## N in place of one Si atom in the top plane of the Mo/Si-terminated tetragonal MoSi2(110) surface, optimized geometry has N off its nominal site
rev-vdW-DF2 results
remark: this method missed its lab check on pure metals
E_subst for N replacing Si, with μ(N) = E(NH3, gas) − (3/2)E(H2, gas) and μ(Si) = E(solid Si) per atom: 1.50 eV
energy of segregation from the corresponding site 4.5 Å deep to this site (negative if favorable): -2.32 eV

## Si-terminated C54-TiSi2(111) surface with one Si atom at 3.1 Å depth replaced by Zn, a < b < c setting
RPBE on rescaled rev-vdW-DF2 geometries results
remark: the same calculation in rev-vdW-DF2 missed its lab check on pure metals; the clean surface is partly reconstructed
E_sub (Zn replacing Si, solid Zn and Si as references): 0.77 eV
energy of segregation from the corresponding site 4.4 Å deep to this site (negative if favorable): -0.11 eV

## W in place of one Sc atom 0.2 Å below the Al/Sc-terminated Al3Sc(111) surface
RPBE on rescaled rev-vdW-DF2 geometries results
remark: the same calculation in rev-vdW-DF2 missed its lab check on pure metals
E_sub (W replacing Sc, solid W and Sc as references): 1.22 eV
energy of segregation from the corresponding site 4.9 Å deep to this site (negative if favorable): -0.69 eV

## NiAl(110) slab with one B atom substituted at the Al site 4.2 Å below its Al/Ni-terminated surface
RPBE on rescaled rev-vdW-DF2 geometries results
remark: the same calculation in rev-vdW-DF2 missed its lab check on pure metals
E_subst for B replacing Al, with μ(B) = E(BH3, gas) − (3/2)E(H2, gas) and μ(Al) = E(solid Al) per atom: 1.31 eV

## Sn in place of one Ni atom 0.7 Å below the Ni-terminated δ-Ni2Si(100) surface, axes b < a < c, Sn relaxes off the site
BEEF-vdW on rescaled rev-vdW-DF2 geometries results
remark: the same calculation in rev-vdW-DF2 missed its lab check on pure metals; the clean slab may be magnetic
substitution energy (Sn taken from solid α-Sn, Ni returned to ferromagnetic solid Ni): -0.04 eV

## P_Si defect 3.8 Å beneath the Co/Si-terminated (110) surface of CoSi2
BEEF-vdW on rescaled rev-vdW-DF2 geometries results
remark: the same calculation in rev-vdW-DF2 missed its lab check on pure metals
E_subst for P replacing Si, with μ(P) = E(PH3, gas) − (3/2)E(H2, gas) and μ(Si) = E(solid Si) per atom: -0.05 eV

## Hf in place of one Si atom 0.6 Å below the Co/Si-terminated CoSi(100) surface
BEEF-vdW on rescaled rev-vdW-DF2 geometries results
remark: the same calculation in rev-vdW-DF2 missed its lab check on pure metals; the clean slab may be magnetic
E_sub (Hf replacing Si, solid Hf and Si as references): 0.30 eV

## Sb in place of one Al atom 4.7 Å below the Al-terminated θ-CuAl2(001) surface
BEEF-vdW on rescaled rev-vdW-DF2 geometries results
remark: the same calculation in rev-vdW-DF2 missed its lab check on pure metals
E_subst for Sb replacing Al, with μ(Sb) = E(SbH3, gas) − (3/2)E(H2, gas) and μ(Al) = E(solid Al) per atom: -0.38 eV